Computed values

Within rev-vdW-DF2 on r2SCAN+rVV10 geometries, Pt adatom on free-standing single-layer 1H-MoS2 under 6% biaxial tensile strain, with one S vacancy in the top face and one in the bottom face as close as possible (remark: the same calculation in r2SCAN+rVV10 missed its lab check) is found to have an energy relative to an adatom on the pristine sheet at its deepest site of -3.25 eV and an energy relative to an adatom on the pristine sheet at the transition state for passing through of -3.20 eV.